Calculated properties

1. bare (-111) surface of monoclinic HfO2, surface Hf atom (bonded to 6 O, and to F of the adsorbate; 0.9 Å below the adsorbate-free surface's top heavy atom; one of 3 alike) beside reacted F2 (split into 2 × F (on Hf)), coverage 0.76 per nm²: HSE06 ΔSCF on r²SCAN+rVV10 geometries (remark: its lab check passed, but had no case like this; its calibration, in a metal, may not carry over; other products may be lower; less sure for a transition metal in a compound) Hf 4f7/2 core-level binding energy (CLBE, from the surface's pre-adsorption vacuum level, aligned to one measured peak) 21.53 eV
2. HfOF2 in amorphous form, reaction HfCl* + 3 F* → Hf vacancy + HfF3Cl(g) at a top Hf atom (originally bonded to 6 F), 1.39 nm² cell: rev-vdW-DF2//r²SCAN+rVV10 (remark: not checked against measurements; one site of one small amorphous model) etch product desorption energy 2.19 eV